| Formula | Case | Functional | Remark | Result |
|---|---|---|---|---|
| H-passivated Si(001)-(2×1) | reaction SiCl2(g) + H* → SiHCl2* (insertion in a surface bond) at a surface Si atom, slab model with a 2.36 nm² lateral cell | transition-state theory on rev-vdW-DF2//r²SCAN+rVV10 | not checked against measurements | decadic logarithm of the rate per available site in 1/s, from the gas phase over the barrier, at 1 Torr and 400 °C 0.2; decadic logarithm of the rate per available site in 1/s, from the gas phase over the barrier, at 1 Torr and 600 °C 0.6; decadic logarithm of the rate per available site in 1/s, from the gas phase over the barrier, at 1 Torr and 800 °C 0.8; decadic logarithm of the rate per available site in 1/s, from the gas phase over the barrier, at 1 Torr and 1000 °C 1.0; log10 of the rate constant in s⁻¹ from the adsorbed state at 400 °C 7.6; log10 of the rate constant in s⁻¹ from the adsorbed state at 600 °C 8.7 |
| adsorbate-free Ge(001)-(2×1) | reaction AsH3(g) → AsH2* + H* (dissociative adsorption) at the two atoms of one dimer (bare Ge and bare Ge), slab model with a 2.56 nm² lateral cell | transition-state theory on RPBE//r²SCAN+rVV10 | r2SCAN+rVV10 missed its lab check on barriers | decadic logarithm of the rate per available site in 1/s, from the gas phase over the barrier, at 1 Torr and 300 °C -2.4; decadic logarithm of the rate per available site in 1/s, from the gas phase over the barrier, at 1 Torr and 400 °C -1.7; decadic logarithm of the rate per available site in 1/s, from the gas phase over the barrier, at 1 Torr and 500 °C -1.2 |
| otherwise hydrogen-covered silicon (001)-(2×1) surface | reaction SiH4(g) → SiH3* + H* (dissociative adsorption; SiH3 goes to the Ge atom and H to the Si atom) at the two atoms of one dimer (bare Si and bare Ge), slab model with a 2.36 nm² lateral cell | transition-state theory on HSE06-D3(BJ)//r²SCAN+rVV10 | r2SCAN+rVV10 missed its lab check on barriers | decadic logarithm of the rate per available site in 1/s, from the gas phase over the barrier, at 1 Torr and 400 °C 3.6; decadic logarithm of the rate per available site in 1/s, from the gas phase over the barrier, at 1 Torr and 600 °C 3.5; decadic logarithm of the rate per available site in 1/s, from the gas phase over the barrier, at 1 Torr and 800 °C 3.5; decadic logarithm of the rate per available site in 1/s, from the gas phase over the barrier, at 1 Torr and 1000 °C 3.5; log10 of the rate constant in s⁻¹ from the adsorbed state at 400 °C 9.9; log10 of the rate constant in s⁻¹ from the adsorbed state at 600 °C 10.4 |
| (101) surface of α-cristobalite SiO2 bearing 2.4 trimethylsiloxy and 2.4 OH groups per nm² | etch step (*O)Si(CH3)3 + HCl(g) → *OH + SiCl(CH3)3(g) (HCl breaking the last Si-O back bond), periodic surface cell, 1.63 nm² in area | transition-state theory on HSE06-D3(BJ)//r²SCAN+rVV10 | r2SCAN+rVV10 missed its lab check on barriers | log10 of the rate in s⁻¹ at which a free site reacts over the barrier with the gas at 1 Torr, 25 °C -21.0; log10 of the rate in s⁻¹ at which a free site reacts over the barrier with the gas at 1 Torr, 250 °C -11.1; log10 of the rate in s⁻¹ at which a free site reacts over the barrier with the gas at 1 Torr, 600 °C -5.8; log10 of the rate constant (s⁻¹) from the adsorbed state at 25 °C -18.8; log10 of the rate constant (s⁻¹) from the adsorbed state at 250 °C -5.7; log10 of the rate constant (s⁻¹) from the adsorbed state at 600 °C 1.3 |
| MgCl2 (10-14) surface | ligand transfer Cl* + HCOOH → HCOO* + HCl, which hands HCOO to a top Mg atom (originally bonded to 5 Cl), periodic surface cell, 1.56 nm² in area | transition-state theory on r²SCAN+rVV10 | this method missed its lab check on barriers; a lower path may exist; the products lie above the transition state | log10 of the rate in s⁻¹ at which a free site reacts over the barrier with the gas at 1 Torr, 250 °C 4.5; log10 of the rate in s⁻¹ at which a free site reacts over the barrier with the gas at 1 Torr, 350 °C 3.9; log10 of the rate constant (s⁻¹) from the adsorbed state at 150 °C 4.9; log10 of the rate constant (s⁻¹) from the adsorbed state at 250 °C 6.4; log10 of the rate constant (s⁻¹) from the adsorbed state at 350 °C 7.4 |
| otherwise H-capped (000-1) surface of the 4H polytype of SiC | reaction H(g) + SiH2Cl* → SiH2* + HCl(g) (abstraction by a radical) at a surface C atom, a neighbouring C is H-terminated, 0.98 nm² supercell | transition-state theory on r²SCAN+rVV10 | this method missed its lab check on barriers | decadic logarithm of the rate of passage over the barrier (s⁻¹ per empty site) starting from gas at 1 Torr and 1100 °C 3.9; decadic logarithm of the rate of passage over the barrier (s⁻¹ per empty site) starting from gas at 1 Torr and 1350 °C 4.2; decadic logarithm of the rate of passage over the barrier (s⁻¹ per empty site) starting from gas at 1 Torr and 1600 °C 4.4 |
| β-Si3N4(0001) with 6.0 NH2 and 6.0 NH per nm² | etch step (*N)2(*NH)Si(NH2) + HF(g) → (*N)(*NH)SiF(NH2) + *NH (HF breaking the Si-N back bond (to *N)), 1.50 nm² cell | transition-state theory on ωB97M-V//r²SCAN+rVV10 with a CCSD(T) cluster correction | r2SCAN+rVV10 missed its lab check on barriers; a higher saddle may lie on the way | log10 of the rate in s⁻¹ at which a free site reacts over the barrier with the gas at 1 Torr, 250 °C -10.6; log10 of the rate in s⁻¹ at which a free site reacts over the barrier with the gas at 1 Torr, 600 °C -5.4; log10 of the rate constant (s⁻¹) from the adsorbed state at 25 °C -20.4; log10 of the rate constant (s⁻¹) from the adsorbed state at 250 °C -6.3; log10 of the rate constant (s⁻¹) from the adsorbed state at 600 °C 1.2 |